1. monoclinic C7H8Se (space group P21, No. 4), at a pressure of 1 GPa: r2SCAN+D3(BJ) change in volume -7.920 %
2. monoclinic ordered Rb2Zn0.5Cd0.5Si0.5Sn0.5 (space group Cm, No. 8): DFT-HSE06 mean distance from the Si site to its 2 nearest neighbours 2.465 Å
3. monoclinic Sr2MgO2I2 (space group C2/m, No. 12): RS-DDH calculated smallest direct gap 5.288 eV
4. MoTa2W5 (space group Pm): MACE-MPA-0 (machine-learned potential) bulk modulus 332 GPa
5. Cu2AgIn4 (space group R-3m): DFT (LDA) calculated band gap 0.0 eV
6. monoclinic BiAs7Te12 (space group Pm, No. 6): LC-ωPBE (remark: doubtful) calculated smallest direct gap 2.848 eV
7. Sc3PBi2 (space group P-3m1): SevenNet-0 (machine-learned potential) volume 24 Å³ per atom
8. rhombohedral Sc4RhCu2Ga intermetallic (space group R-3m, No. 166): vdW-DF3-opt2 density of states within about 0.2 eV of the Fermi level 0.656 states/eV per atom